DFT results

Compound; Space group; Functional; Result; expt.
Hf5BN4; I4/m, tetragonal; r2SCAN meta-GGA; "density 13.23 g/cm^3; decomposition energy ΔE_d (compound minus competing phases) -1 meV/atom; E_coh 7.43 eV/atom; density of states at the Fermi level 0.23 per eV per atom"; -
MnNa2O3; C2/m, monoclinic; r2SCAN+U; "density 4.00 g/cm^3; decomposition energy ΔE_d (compound minus competing phases) -68 meV/atom"; -
tetragonal Heusler SnRhMn2; -; r2SCAN meta-GGA; "density 8.77 g/cm^3; decomposition energy ΔE_d (compound minus competing phases) -18 meV/atom; E_coh 4.14 eV/atom; density of states at the Fermi level 0.41 per eV per atom"; -
lutetium chromite; Pnma, orthorhombic; r2SCAN meta-GGA; "density 8.57 g/cm^3; decomposition energy ΔE_d (compound minus competing phases) -34 meV/atom; E_coh 6.42 eV/atom"; -
WTaB2; Amm2, orthorhombic; r2SCAN meta-GGA; "density 14.91 g/cm^3; decomposition energy ΔE_d (compound minus competing phases) -7 meV/atom; E_coh 7.72 eV/atom; density of states at the Fermi level 0.33 per eV per atom"; -
Sr3SiO; Pnma; r2SCAN meta-GGA; "density 3.97 g/cm^3; decomposition energy ΔE_d (compound minus competing phases) -19 meV/atom; E_coh 4.07 eV/atom"; -
rock-salt scandium monosulfide; -; DFT-LDA; "density 3.86 g/cm^3; decomposition energy ΔE_d (compound minus competing phases) 19 meV/atom; density of states at the Fermi level 0.49 per eV per atom"; density 3.66 g/cm³ (NaCl type, 298 K)
In3AgSb2Te2; P-4m2, tetragonal; r2SCAN+rVV10; "density 5.79 g/cm^3; decomposition energy ΔE_d (compound minus competing phases) 12 meV/atom; E_coh 2.97 eV/atom"; -
RhCoCa3O6; R-3c, rhombohedral; r2SCAN meta-GGA; "density 4.85 g/cm^3; decomposition energy ΔE_d (compound minus competing phases) 53 meV/atom; E_coh 5.31 eV/atom"; -
Ir3Sr2O8; R-3m, rhombohedral; r2SCAN meta-GGA; "density 7.99 g/cm^3; decomposition energy ΔE_d (compound minus competing phases) 46 meV/atom; E_coh 5.26 eV/atom; density of states at the Fermi level 0.38 per eV per atom"; -
Cu3K3P2; R-3m, rhombohedral; r2SCAN+rVV10; "density 3.40 g/cm^3; decomposition energy ΔE_d (compound minus competing phases) -40 meV/atom; E_coh 3.18 eV/atom"; -
Mo5As4; I4/m; r2SCAN meta-GGA; "density 8.49 g/cm^3; decomposition energy ΔE_d (compound minus competing phases) -74 meV/atom; E_coh 4.72 eV/atom; density of states at the Fermi level 0.41 per eV per atom"; -
In9Cu4Nd11; Cmmm, orthorhombic; r2SCAN meta-GGA; "density 7.58 g/cm^3; decomposition energy ΔE_d (compound minus competing phases) 0 meV/atom; density of states at the Fermi level 0.67 per eV per atom"; -
Fe3Rh; P-6m2; r2SCAN meta-GGA; "density 8.82 g/cm^3; decomposition energy ΔE_d (compound minus competing phases) 224 meV/atom; E_coh 4.80 eV/atom; density of states at the Fermi level 1.05 per eV per atom"; -
Mn3Co4Si; I4/mmm; r2SCAN meta-GGA; "density 7.96 g/cm^3; decomposition energy ΔE_d (compound minus competing phases) 40 meV/atom; E_coh 4.46 eV/atom; density of states at the Fermi level 0.54 per eV per atom"; -
Ba3Ta4O12; P-6m2; r2SCAN meta-GGA; "density 7.63 g/cm^3; decomposition energy ΔE_d (compound minus competing phases) 120 meV/atom; E_coh 6.90 eV/atom"; -
3R-copper gallium oxide; -; r2SCAN+U; "density 6.28 g/cm^3; decomposition energy ΔE_d (compound minus competing phases) -27 meV/atom"; density 6.034 g/cm³ (X-ray)
ScSb5O9; Cm, monoclinic; r2SCAN+rVV10; "density 5.78 g/cm^3; decomposition energy ΔE_d (compound minus competing phases) 140 meV/atom; E_coh 4.64 eV/atom"; -
LiCa2C3H; P4/mbm; r2SCAN+rVV10; "density 2.40 g/cm^3; decomposition energy ΔE_d (compound minus competing phases) -45 meV/atom; E_coh 4.90 eV/atom"; -
V3B4; Immm, orthorhombic; r2SCAN meta-GGA; "density 5.51 g/cm^3; decomposition energy ΔE_d (compound minus competing phases) 6 meV/atom; E_coh 6.42 eV/atom; density of states at the Fermi level 0.38 per eV per atom"; density 5.427 g/cm³ (X-ray density)
Bi2InBaLi; I-4m2, tetragonal; r2SCAN+rVV10; "density 7.13 g/cm^3; decomposition energy ΔE_d (compound minus competing phases) -23 meV/atom; E_coh 3.03 eV/atom; density of states at the Fermi level 0.02 per eV per atom"; -
NiLaSb; P6_3/mmc, hexagonal; r2SCAN meta-GGA; "density 7.42 g/cm^3; decomposition energy ΔE_d (compound minus competing phases) 55 meV/atom; E_coh 4.68 eV/atom; density of states at the Fermi level 0.34 per eV per atom"; -
Bi3YO6; R-3, rhombohedral; r2SCAN meta-GGA; "density 7.79 g/cm^3; decomposition energy ΔE_d (compound minus competing phases) 88 meV/atom; E_coh 4.66 eV/atom"; -
KBaBiO4; P4/nmm; r2SCAN meta-GGA; "density 6.13 g/cm^3; decomposition energy ΔE_d (compound minus competing phases) 20 meV/atom; E_coh 4.18 eV/atom"; -